First-principles data

- HgIn$_{4}$P$_{4}$Te (space group R3m): MS0 heat of formation -0.21 eV atom⁻¹
- C$_{3}$H$_{6}$N$_{8}$ (space group P$\bar{1}$): r²SCAN+D3(BJ) unit-cell parameter a 6.133 Å, b-axis length 6.992 Å, lattice parameter c 7.868 Å, calculated density 1.807 g cm⁻³, average nearest-neighbor distance 1.165 Å, min. C–1NN distance 1.306 Å
- Co$_{5}$Pd$_{4}$Ni (space group P3m1), +1% strain applied along the [1$\bar{1}$00] axis: r2SCAN D(E) averaged from about 0.2 eV below to about 0.2 eV above E$_{F}$ 0.848 states/eV per atom, spin polarization ratio near the Fermi energy -68.92 %, largest local magnetic moment (spin contribution) 2.120 μ_B
- Ru$_{2}$P$_{2}$SeS (space group P$\bar{1}$), P$\bar{1}$ configuration, 36% heteroatomic pairs: HSE06 atomic volume 15.3 Å³/atom
- Ir$_{3}$RhCo$_{6}$ (space group P3m1): PBEsol atomic volume 12.1 Å³/atom
- Ag$_{2}$AlInO$_{4}$ (space group P2/m): r2SCAN calculated direct band gap 1.329 eV
- Mo3Co4Ni5 (space group P4/mmm): vdW-DF2 D(E) averaged from about 0.4 eV below to about 0.4 eV above E$_{F}$ 1.300 states/eV per atom
- Sr$_{2}$BiPO$_{6}$ (space group Cmc2$_{1}$): r2SCAN heat of formation -2.73 eV atom⁻¹
- Ti$_{7}$Ni$_{6}$ (space group R$\bar{3}$m): MEAM (force field) atomic volume 13.7 Å³/atom
- Kr (space group Fm-3m): optB86b-vdW conduction-band effective mass 0.46 m_e [measured: Kr (solid, Fm-3m): electron mass = 0.5 m_e (from Wannier series of methyl iodide impurity, impurity absorption spectra)]
- TiPtGe (space group P4/nmm), (001)-plane biaxial strain: +2.25%: HSE06 D(E) averaged from about 0.2 eV below to about 0.2 eV above E$_{F}$ 0.249 states/eV per atom
- MgHfPtZn (space group P4$_{2}$/mmc): HSE06 bulk modulus B 128 GPa